{"compound": "Ni5Sn2Y", "space_group": "Immm", "method": "DFT-r2SCAN", "imaginary part of the interband dielectric function at 0.5 eV": 93, "imaginary part of the interband dielectric function at 0.75 eV": 66, "imaginary part of the interband dielectric function at 1 eV": 41, "imaginary part of the interband dielectric function at 1.25 eV": 29, "imaginary part of the interband dielectric function at 1.5 eV": 21, "imaginary part of the interband dielectric function at 2 eV": 12}
{"compound": "C2LaTc2", "space_group": "Fddd", "method": "DFT-r2SCAN", "imaginary part of the interband dielectric function at 3 eV": 16, "imaginary part of the interband dielectric function at 5 eV": 9.6}
{"compound": "PdRh2Sn2", "space_group": "P4/mbm", "method": "DFT-r2SCAN", "imaginary part of the interband dielectric function at 0.5 eV": 41, "imaginary part of the interband dielectric function at 0.75 eV": 32, "imaginary part of the interband dielectric function at 1 eV": 27, "imaginary part of the interband dielectric function at 1.25 eV": 24, "imaginary part of the interband dielectric function at 1.5 eV": 18, "imaginary part of the interband dielectric function at 2 eV": 13}
{"compound": "CoIr2Ta", "space_group": "P4/mmm", "method": "DFT-r2SCAN", "imaginary part of the interband dielectric function at 0.5 eV": 50, "imaginary part of the interband dielectric function at 0.75 eV": 57, "imaginary part of the interband dielectric function at 1 eV": 40, "imaginary part of the interband dielectric function at 1.25 eV": 27, "imaginary part of the interband dielectric function at 1.5 eV": 25, "imaginary part of the interband dielectric function at 2 eV": 28}